DFT results

MS2 run on Ba₂Au₄CuGe₃ (#115) (remark: doubtful: it includes the strain energy of another functional's geometry) finished: formation energy = -0.48 eV/atom
MACE-MPA-0 (machine-learned potential) run on Ca3Bi2 (R-3c) finished: formation energy = -0.75 eV/atom [observed: Ca3Bi2 (phase not stated): formation enthalpy -126 kcal/mol (298 K)]
r2SCAN run on ordered ZnSe₀.₁₂₅S₀.₃₇₅Te₀.₅ (#5) finished: formation energy = -0.72 eV/atom
PBEsol run on NbPd₅Si (#123) finished: formation energy = -0.54 eV/atom